At the GFN1-xTB (tight binding) level, Mo3NbS5Se3 (space group P3m1) (remark: doubtful: it relaxed to a cell whose proportions differ from the given one's by over 8%; without LO-TO splitting) shows a top zone-centre optical mode of 399 cm⁻¹.
At the PET-OMat-S (machine-learned potential) level, MgAl (space group Fd-3m) shows a V/N of 19.5 Å3/atom.